DFT results

We ran RPBE on a single Cu adatom at a close-packed step on vicinal Nb(110) (remark: the same calculation in r2SCAN+rVV10 missed its lab check on metal adatoms; the slab's magnetism may be an artefact) and found that its adsorption energy at the step's foot, from the free atom (negative if bound) is -3.359 eV.
When a single Au adatom at an A step (with a square microfacet) of Pd(111) is calculated with r2SCAN+rVV10 (remark: this method missed its lab check on metal adatoms; the slab's magnetism may be an artefact), the adsorption energy at the step's foot, from the free atom (negative if bound) is -3.993 eV.
We ran RPBE on a single Bi adatom at a close-packed step of V(110) (remark: the same calculation in r2SCAN+rVV10 missed its lab check on metal adatoms; the adatom is metastable, as it's lower once it enters or rearranges the surface; the program warned about an electronic state) and found that its adsorption energy at the step's foot, from the free atom (negative if bound) is -4.103 eV.
We ran PBEsol on an isolated Hf adatom at the B-type step (triangular microfacet) on Pt(111) (remark: the same calculation in r2SCAN+rVV10 missed its lab check on metal adatoms; the adatom is metastable, as it's lower once it enters or rearranges the surface) and found that its adsorption energy at the step's foot, from the free atom (negative if bound) is -9.815 eV.
We ran r2SCAN+rVV10 on a single Fe adatom at a close-packed step of Ag(100) (remark: this method missed its lab check on metal adatoms; the adatom is metastable, as it's lower once it enters or rearranges the surface) and found that its adsorption energy at the step's foot, from the free atom (negative if bound) is -3.035 eV.
When an isolated In adatom at the B-type step (triangular microfacet) on Al(111) is calculated with r2SCAN+rVV10 (remark: this method missed its lab check on metal adatoms), the adsorption energy at the step's foot, from the free atom (negative if bound) is -2.838 eV.
When a single Ir adatom at a B step (with a triangular microfacet), with Co in every second site of its edge, of Ir(111) is calculated with r2SCAN+rVV10 (remark: this method missed its lab check on metal adatoms; the adatom is metastable, as it's lower once it enters or rearranges the surface; the added element's arrangement is assumed), the adsorption energy at the step's foot, from the free atom (negative if bound) is -6.446 eV.
When a single Zn adatom at a B step (with a triangular microfacet) of Hf(0001) is calculated with RPBE (remark: the same calculation in r2SCAN+rVV10 missed its lab check on metal adatoms; the program warned about an electronic state), the adsorption energy at the step's foot, from the free atom (negative if bound) is -1.548 eV.